Q: What does WC give for Al₅Co₄Cu (P4/mmm)?
A: The density of states within about 0.4 eV of the Fermi level is 0.431 states/eV per atom.

Task: estimate the MACE-MPA-0 (machine-learned potential) result for OsInO4 (P21/c).
Answer: shear modulus (Hill average) 66.24 GPa, Young's modulus (Hill average) 175.9 GPa, highest zone-centre vibration of the computed cell 628.3 cm⁻¹, Poisson's ratio (Hill average) 0.328, longitudinal speed of sound in a polycrystal 5.547 km/s and transverse speed of sound in a polycrystal 2.809 km/s

Q: What does DFT-LDA give for Cu₂KNaTe₂ (112̄0) (P3̄m1) (4.4 Å thick layer)?
A: The electron affinity is 2.33 eV.

Task: estimate the rVV10 result for NbReS₄ (P1̄).
Answer: density of states within about 0.4 eV of the Fermi level 0.379 states/eV per atom